1. Pd2InGa [P63/mmc]: PBEsol bulk modulus 135 GPa
2. VTiAs(100) [P4/nmm, No. 129], d_slab = 5.3 Å: MS0 work function 4.00 eV
3. HfAgZn14 [Amm2], neutral Zn vacancy (next to 14 Zn), 32-atom cell, from the pure elements: PBEsol formation energy 0.27 eV
4. Ni7Nb2(001) [C2/m, No. 12], d_slab = 11.7 Å: HSE06 density of states within about 0.2 eV of the Fermi level 0.541 states/eV per atom
5. ordered Ga0.2Al0.8Sb(100) [I-4m2, No. 119], d_slab = 8.7 Å: HSE06 surface energy 0.60 J/m²
6. ZrHf2N2 [R3m, No. 160], H substituting for N (next to 3 Hf and 3 Zr), 1 out of 14: r2SCAN lattice constant a 3.222 Å, lattice constant c 23.40 Å, mean distance from the doped site to its 6 nearest neighbours 2.333 Å, change in volume per atom 0.002 %
7. ordered Sc0.75Ga0.25N [C2/m, No. 12], Sn substituting for Ga, 1 out of 4: PBEsol substitution energy 0.92 eV
8. Sn4Pd [C2/m, No. 12], Pt substituting for Pd, 1 out of 6: rev-vdW-DF2 (remark: doubtful: it includes the strain energy of another functional's geometry) substitution energy -0.23 eV
9. GaAlIn2Se6 [P1, No. 1]: r2SCAN density 4.829 g/cm³, mean distance to the nearest neighbour 2.415 Å, lattice constant a 6.962 Å, lattice constant b 6.979 Å, lattice constant c 7.007 Å, mean distance from Ga to its 4 nearest neighbours 2.437 Å
10. Ba2LaTaO6 [R-3], Y substituting for Ta, 1 in 4: r2SCAN+rVV10 net spin moment of the cell 1.99 μB, largest spin moment on one atom 0.263 μB
11. Al8Cu2Co3(110) [Cmmm, No. 65], d_slab = 19.6 Å: LDA work function 4.31 eV
12. YAuGa6 [P4/mmm], neutral Au vacancy, 32-atom cell, from the pure elements: r2SCAN+SOC formation energy 0.88 eV
13. NbVO5 [Pnma]: LDA (remark: doubtful: it includes the strain energy of another functional's geometry) formation energy -2.74 eV per atom
14. ZrLi2Na2S2O2 [C2/m, No. 12]: TASK computed band gap 2.40 eV
15. A15 V3Pd [Pm-3n], Ca substituting for V, 16.7% Ca: PBEsol+SOC density of states within about 0.4 eV of the Fermi level 1.218 states/eV per atom, net spin moment of the cell 0.966 μB, largest spin moment on one atom 1.262 μB, largest orbital moment on one atom, in size 0.014 μB
16. In2Ag4B2PSe7 [P1, No. 1], dopants on mutually distant sites: r2SCAN interaction energy of the pair (negative for attraction) -0.061 eV